Computed values

Formula	Space group	System	Theory	Remark	Ballistic conductance relative to the clean film along the same crystal direction
NbAs	No. 109	freestanding 0.68-nm-thick (112)-oriented thin film, asymmetric slab of 6 atomic layers, ordered Cl adlayer of 3.2 atoms/nm² on the Nb-terminated top surface, T = 300 K, transport along [11-1]	r2SCAN	not checked against measurements; magnetic here, unlike the bulk, perhaps spuriously; functionals differ widely on its moments; very sensitive to the Fermi level; for the clean film: gapped, so only thermal carriers conduct and the value is very unsure	1.36
NbP	I41md	free-standing 1.09 nm thick (112) film, 10 atomic layers, unlike faces with the top one Nb-terminated, with 3.4 O atoms/nm² adsorbed in an ordered layer on the top face, 300 K, current along [11-1]	RPBE on rescaled r2SCAN geometries	not checked against measurements; for the clean film: functionals differ widely on its moments	0.969
Co	No. 194	freestanding 1.19-nm-thick (0001)-oriented thin film, thickness: 6 atomic layers, top-side adsorbate: ordered N at 9.6 atoms/nm², temperature: 300 K, transport direction: [11-20]	PBEsol	not checked against measurements; for the clean film: a lower magnetic state may have been missed	0.774
TaN	No. 187	freestanding 1.3-nm-thick (0001)-oriented thin film, 9 atomic planes, Ta termination on each side, ordered Cl adsorption on the top surface at 6.7 atoms nm⁻², [1-100] transport at 300 K	RPBE on rescaled r2SCAN geometries	not checked against measurements; a slightly lower magnetic state may exist; the adsorbed atoms are so close that they probably repel and overlap; for the clean film: functionals differ widely on its moments	0.551